Simulation summary

Calculations on Si3W4 (P4/nmm, no. 129) with r²SCAN yield a theoretical density of 13.61 g/cc, an energy relative to the most stable decomposition products of 8 meV/atom, an energy of cohesion of 6.75 eV/atom and a DOS(EF) of 0.23 per eV per atom.

With r²SCAN, we obtain for N4TiZr2 (Pnma, no. 62) (spin-unpolarized) a theoretical density of 6.06 g/cc and an energy of cohesion of 6.75 eV/atom.

With r2SCAN+rVV10, we obtain for Sc3MgPtP5 (P63mc) a theoretical density of 4.62 g/cc, an energy of cohesion of 5.07 eV/atom and a DOS(EF) of 0.179 per eV per atom.

With r2SCAN+rVV10, we obtain for N3S4Cl (Cmcm) a theoretical density of 2.02 g/cc, an energy relative to the most stable decomposition products of 411 meV/atom and an energy of cohesion of 3.15 eV/atom.